Computed values

Crystal, Case, Theory, Remark, Result
"Mo(110), with half a layer of O in threefold hollows (2×1)", "Mo atom (in C5MoO5; bonded to 5 C, and to O of the surface) of reacted Mo(CO)6 (split into C5MoO5 (on Mo and O) and CO (on Mo)), coverage 0.89 per nm²", RPBE ΔSCF on r2SCAN+rVV10 geometries, "its lab check passed, but had no case like this; other products may be lower; less sure for a transition metal in a compound", molybdenum 3d5/2 electron binding energy below the Fermi level after calibration against a single experimental peak 228.19 eV; Mo 3d5/2 binding energy shift relative to the substrate peak 0.29 eV
α-cristobalite SiO2(101) surface with 4.9 single silanol groups per nm², "Mo atom (in Cl3HMo; bonded to H and 3 Cl, and to O of the surface) of the adsorbed product of the step O-MoCl4* + AlHMe2 → O-MoHCl3* + AlMe2Cl (earlier: MoCl5 binds at O-H and loses Cl as HCl), adsorbate coverage of 0.61 per nm²", HSE06 ΔSCF on r2SCAN+rVV10 geometries, "its lab check passed, but had no case like this; its calibration, in a metal, may not carry over; the product may have lower forms; less sure, as electrons probably drifted into a level that the hole pulls down; about the mean of a spin-split line; functionals disagree widely; less sure for a transition metal in a compound", "Mo 3d5/2 binding energy (referenced to the vacuum level of the adsorbate-free surface, calibrated to one measured line) 238.61 eV"
clean W(110) surface, "Mo atom (in C5MoO5; bonded to 5 C, and to 4 W of the surface) of reacted Mo(CO)6 (split into C5MoO5 (on W) and CO (on W)), adsorbate coverage of 0.88 per nm²", PBEsol ΔSCF on r2SCAN+rVV10 geometries, "its lab check passed, but had no case like this; its calibration, in a metal, may not carry over; other products may be lower; less sure for a transition metal in a compound", molybdenum 3d5/2 electron binding energy below the Fermi level after calibration against a single experimental peak 227.68 eV
clean AlN(10-10) slab, "Mo atom (bonded to 2 O and 2 Cl, and to N of the surface) of intact adsorbed MoO2Cl2, adsorbate coverage of 1.08 per nm²", HSE06 ΔSCF on r2SCAN+rVV10 geometries, "its lab check passed, but had no case like this; partly dissociated, with a bond stretched by over 18%; its calibration, in a metal, may not carry over; at best metastable, as a reacted form is lower; less sure, as electrons probably drifted into a level that the hole pulls down; functionals disagree widely; less sure for a transition metal in a compound", "Mo 3d5/2 binding energy (referenced to the vacuum level of the adsorbate-free surface, calibrated to one measured line) 237.71 eV"
clean Si(100)-p(2×2) with buckled dimers, "Mo atom (in C5MoO5; bonded to 5 C, and to Si of the surface) of reacted Mo(CO)6 (split into C5MoO5 (on Si) and CO (on Si)), adsorbate coverage of 0.85 per nm²", r2SCAN ΔSCF on r2SCAN+rVV10 geometries, "its lab check passed, but had no case like this; its calibration, in a metal, may not carry over; other products may be lower; less sure for a transition metal in a compound", "Mo 3d5/2 binding energy (referenced to the vacuum level of the adsorbate-free surface, calibrated to one measured line) 233.37 eV"
clean Al(111) surface, "Mo atom (in Cl3MoO; bonded to O and 3 Cl, and to 3 Al of the surface) of the adsorbed product of the step MoOCl4 → MoOCl3* + Cl*, adsorbate coverage of 0.91 per nm²", PBEsol ΔSCF on r2SCAN+rVV10 geometries, "its lab check passed, but had no case like this; its calibration, in a metal, may not carry over; the product may have lower forms; less sure for a transition metal in a compound", molybdenum 3d5/2 electron binding energy below the Fermi level after calibration against a single experimental peak 228.65 eV
monoclinic HfO2(010) between Mo(110) electrodes with 5.6 more O per nm², Mo atom (bonded to 3 O at 2.05 to 2.25 Å and 7 Mo at 2.60 to 3.19 Å; in the electrode's outer plane) in a stack, PBEsol ΔSCF on r2SCAN geometries, atoms' shifts narrowly missed their lab check; one small model of the interface, "Mo 3d5/2 CEBE (zero at E_F, scale calibrated to one measured line) 228.59 eV; Mo 3d core-level shift relative to the mean binding energy inside the electrode 0.40 eV; molybdenum 3d binding energy shift excluding final-state screening, measured from the average line inside the electrode 0.57 eV; final-state effect on the molybdenum 3d binding energy relative to the average inside the electrode -0.17 eV"
bare Co(0001), "Mo atom (in Cl3MoO; bonded to O and 3 Cl, and to Co of the surface) of the adsorbed product of the step MoOCl4 → MoOCl3* + Cl*, coverage 1.19 per nm²", r2SCAN ΔSCF on r2SCAN+rVV10 geometries, "its lab check passed, but had no case like this; its calibration, in a metal, may not carry over; the product may have lower forms; about the mean of a spin-split line; less sure for a transition metal in a compound", molybdenum 3d5/2 electron binding energy below the Fermi level after calibration against a single experimental peak 228.55 eV
a-Al2O3 between two Mo(110) contacts (6.2 extra O/nm²), Mo atom (bonded to 11 Mo at 2.52 to 3.18 Å; bonded to the added Mo; in the electrode's outer plane) at Mo on Al's site (1.9 Å into the amorphous Al2O3 from the electrode's outer plane) in a stack, r2SCAN ΔSCF, "atoms' shifts narrowly missed their lab check; one small model of the interface; the stack has a lower, rebuilt form; includes a wider rearrangement of the stack", "Mo 3d5/2 CEBE (zero at E_F, scale calibrated to one measured line) 227.75 eV; Mo 3d core-level shift relative to the mean binding energy inside the defect-free electrode -0.32 eV"
"bare (010) surface of NiSi (space group Pnma, b < a and b < c)", "Mo atom (bonded to 6 C, and to Ni of the surface) of intact adsorbed Mo(CO)6, adsorbate coverage of 0.89 per nm²", RPBE ΔSCF on r2SCAN+rVV10 geometries, "its lab check passed, but had no case like this; the thin slab distorts; the surface is metastable, as it has a lower form; its calibration, in a metal, may not carry over; at best metastable, as a reacted form is lower; a bond of the surface opens; less sure for a transition metal in a compound", molybdenum 3d5/2 electron binding energy below the Fermi level after calibration against a single experimental peak 228.11 eV
"hydroxylated monoclinic HfO2(-111), with 2.3 terminal OH and 2.3 bridging OH per nm²", "Mo atom (in C10H24MoN3; bonded to 3 N, and to 2 O of the surface) of the adsorbed product of the step O-H* + Mo(NtBu)2(NMe2)2 → O-Mo(NtBu)2(NMe2)* + HNMe2, coverage 0.76 per nm²", PBEsol ΔSCF on r2SCAN+rVV10 geometries, "its lab check passed, but had no case like this; its calibration, in a metal, may not carry over; the product may have lower forms; functionals disagree widely; less sure for a transition metal in a compound", "Mo 3d5/2 binding energy (referenced to the vacuum level of the adsorbate-free surface, calibrated to one measured line) 235.46 eV"
"fluorinated wurtzite ZnO(10-10), with 11.9 F per nm²", "Mo atom (in ClMoO2; bonded to 2 O and Cl, and to O and F of the surface) of reacted MoO2Cl2 (split into ClMoO2 (on F, O and Zn) and Cl (on Zn)), coverage 0.75 per nm²", r2SCAN ΔSCF on r2SCAN+rVV10 geometries, "its lab check passed, but had no case like this; the surface is metastable, as it has a lower form; its calibration, in a metal, may not carry over; other products may be lower; less sure, as electrons probably drifted into a level that the hole pulls down; functionals disagree widely; less sure for a transition metal in a compound", "Mo 3d5/2 binding energy (referenced to the vacuum level of the adsorbate-free surface, calibrated to one measured line) 239.25 eV"